Computed values

Calculations on BaCa$_{3}$ZnTe$_{5}$ [Cm] with HSE06 yield a theoretical bandgap of 2.08 eV.

Calculations on Sn$_{2}$TeS$_{2}$ [C2/m] with HSE06 yield a theoretical bandgap of 0.00 eV.

Calculations on Fe$_{2}$BiNbO$_{6}$ [R3] with r2SCAN yield a theoretical bandgap of 0.54 eV.

With HSE06, we obtain for NaAgTe [F$\bar{4}$3m] a theoretical bandgap of 1.42 eV.